Computed values

compound; space group; functional; result
LaInSn₂; P4/mmm; r2SCAN meta-GGA; resistivity–mean free path product along the worst axis 13.6 ×10⁻¹⁶ Ω m²
Ag₁₃In₂; P-1; r2SCAN meta-GGA; resistivity–mean free path product along the worst axis 12.9 ×10⁻¹⁶ Ω m²
Cr2FeNi; Pmmm; r2SCAN meta-GGA; "resistivity–mean free path product along the worst axis 16.0 ×10⁻¹⁶ Ω m²; current spin polarisation P -33 %"
Ta2PdAl3; P63/mmc; r2SCAN meta-GGA; resistivity–mean free path product along the worst axis 36.6 ×10⁻¹⁶ Ω m²
Mg2GaSn3; P4/mmm; r2SCAN meta-GGA; resistivity–mean free path product along the worst axis 8.28 ×10⁻¹⁶ Ω m²
ScPd₉Ga₂; P4/mmm; r2SCAN meta-GGA; resistivity–mean free path product along the worst axis 17.2 ×10⁻¹⁶ Ω m²
V12CrGe3; Pmmm; r2SCAN meta-GGA; "resistivity–mean free path product along the worst axis 18.2 ×10⁻¹⁶ Ω m²; current spin polarisation P -26 %"
Ca8Mg2Sn; Immm; r2SCAN meta-GGA; resistivity–mean free path product along the worst axis 43.4 ×10⁻¹⁶ Ω m²
La2Cu4Ge3As; P4mm; r2SCAN meta-GGA; resistivity–mean free path product along the worst axis 76.2 ×10⁻¹⁶ Ω m²
Sr2In2Bi2P; C2/m; r2SCAN+rVV10; resistivity–mean free path product along the worst axis 301 ×10⁻¹⁶ Ω m²
Sr₂Ag₄In₃; Cmce; r2SCAN meta-GGA; resistivity–mean free path product along the worst axis 20.9 ×10⁻¹⁶ Ω m²
YPd₃Sb₂; C2/m; r2SCAN meta-GGA; resistivity–mean free path product along the worst axis 55.8 ×10⁻¹⁶ Ω m²
Ca2MgAu4Sn3; P-4m2; r2SCAN meta-GGA; resistivity–mean free path product along the worst axis 16.4 ×10⁻¹⁶ Ω m²
La₈Al₃Ge₉; C2/m; r2SCAN meta-GGA; "resistivity–mean free path product along the worst axis 50.6 ×10⁻¹⁶ Ω m²; current spin polarisation P 8 %"
CoMnN₂; I-42d; r2SCAN meta-GGA; "resistivity–mean free path product along the worst axis 38.1 ×10⁻¹⁶ Ω m²; current spin polarisation P 99 %"
CaScHfIr₂; I-4m2; r2SCAN meta-GGA; resistivity–mean free path product along the worst axis 27.3 ×10⁻¹⁶ Ω m²
Sc₅Ag₃; P6₃/mcm; r2SCAN meta-GGA; resistivity–mean free path product along the worst axis 23.2 ×10⁻¹⁶ Ω m²
Hf₂InB; R-3m; r2SCAN meta-GGA; resistivity–mean free path product along the worst axis 26.4 ×10⁻¹⁶ Ω m²
YRh₆Ga₅; Cmmm; r2SCAN meta-GGA; resistivity–mean free path product along the worst axis 26.7 ×10⁻¹⁶ Ω m²
Sc2Pt5Si3; Cmc21; r2SCAN meta-GGA; resistivity–mean free path product along the worst axis 61.7 ×10⁻¹⁶ Ω m²
Sr3Cu4Au2; C2/m; r2SCAN meta-GGA; resistivity–mean free path product along the worst axis 24.8 ×10⁻¹⁶ Ω m²
SrCoIrO₆; P312; r2SCAN+U; resistivity–mean free path product along the worst axis 642 ×10⁻¹⁶ Ω m²
La₄NiSe₃; P2/c; r2SCAN+rVV10; resistivity–mean free path product along the worst axis 57.0 ×10⁻¹⁶ Ω m²
BaNi₂In; Pmma; r2SCAN meta-GGA; resistivity–mean free path product along the worst axis 17.6 ×10⁻¹⁶ Ω m²